With LAK on r2SCAN geometries, we obtain for antimony-doped silicon (Fd-3m) with a substitutional dopant concentration of 7.7×10²⁰ cm⁻³ (1.56 at.%) (neutral dopants in a periodic supercell, undoped r2SCAN lattice parameters, without SOC) (remark: the same calculation in HSE06 missed its lab check) a calculated electron-induced band gap change in the pristine host (jellium model, equal carrier density) of -0.004 eV, an electron optical effective mass (undoped host, same electron concentration, jellium background) of 0.375 mₑ and an unscreened ω_p of the jellium-compensated pristine host at equal electron concentration of 1.69 eV.

With TASK on r2SCAN geometries, we obtain for 3C-SiC (space group F-43m) doped with 1.8×10²¹ cm⁻³ Bi occupying 3.7% of the C sites (neutral dopants in a periodic supercell, undoped r2SCAN lattice parameters, without SOC) (remark: the same calculation in HSE06 missed its lab check) a calculated electron-induced band gap change in the pristine host (jellium model, equal carrier density) of -0.053 eV, an electron optical effective mass (undoped host, same electron concentration, jellium background) of 0.354 mₑ and an unscreened ω_p of the jellium-compensated pristine host at equal electron concentration of 2.64 eV.

Calculations on bulk InAs (F-43m) in which 1.56% of the arsenic sites are occupied by tellurium (impurity density 2.8×10²⁰ cm⁻³) (periodic doping, neutral charge state, lattice vectors held at pristine r2SCAN+rVV10 values, SOC off) with LAK on r2SCAN geometries (remark: the same calculation in HSE06 missed its lab check) yield a calculated electron-induced band gap change in the pristine host (jellium model, equal carrier density) of -0.004 eV.

With TASK on r2SCAN geometries, we obtain for Tl-doped SiGe (F-43m, 6.25% of Ge sites substituted, 1.5×10²¹ cm⁻³) (ordered alloy, neutral dopants in a periodic supercell, undoped r2SCAN lattice parameters, without SOC) (remark: the same calculation in HSE06 missed its lab check) a calculated ΔE_g (undoped host, same hole density, jellium background) of 0.035 eV, an optical mass of the pristine host at the same hole density with compensating jellium of 0.322 mₑ and an unscreened plasma energy of the undoped host at the same hole concentration with a jellium background of 2.50 eV.